| Crystal | Symmetry | Method | Absorption of a small sphere in water (400 to 700 nm) [μm²/μm³] | Absorption of a small sphere in water (700 to 1350 nm) [μm²/μm³] |
|---|---|---|---|---|
| Ga9 Ir2 Y3 | Immm, No. 71 | r2SCAN meta-GGA | 11 | 3.2 |
| Zr2Rh2Zn | Immm | r2SCAN meta-GGA | 13 | 5.2 |
| Fe1 Ir1 Ru1 W1 | Pmmm, No. 47 | r2SCAN meta-GGA | 7.3 | 2.6 |
| Nb11 Ti1 | Cmmm, No. 65 | r2SCAN meta-GGA | 14 | 4.1 |
| Sc6Sn2CO | Fm-3m | r2SCAN meta-GGA | 13 | 7.8 |
| Au1 Si2 Y1 | P2_1/m, No. 11 | r2SCAN meta-GGA | 12 | 4.4 |
| C2 Pr1 Rh1 | Amm2, No. 38 | r2SCAN meta-GGA | 15 | 3.3 |
| Ir1 La2 Zn2 | C2/m, No. 12 | r2SCAN meta-GGA | 17 | 5.9 |
| Ag5 Sb4 | I4/mmm, No. 139 | r2SCAN meta-GGA | 14 | 3.5 |
| L12 PdCu3 | Pm-3m, No. 221 | r2SCAN meta-GGA | 20 | 4.9 |
| Ge1 P1 Rh2 | Pmc2_1, No. 26 | r2SCAN meta-GGA | 9.7 | 3.3 |
| Br3 Ru1 | P6_3/mcm, No. 193 | r²SCAN+rVV10 | 12 | 6.1 |
| Ga3 Mg2 Tc1 | R-3m, No. 166 | r2SCAN meta-GGA | 10 | 5.9 |
| Cu1 Ni1 Sc1 Y1 | Amm2, No. 38 | r2SCAN meta-GGA | 20 | 6.2 |
| Pt2RhIn | I4/mmm | r2SCAN meta-GGA | 13 | 4.6 |
| Ca3Pd2Pt | Cmmm | r2SCAN meta-GGA | 35 | 3.7 |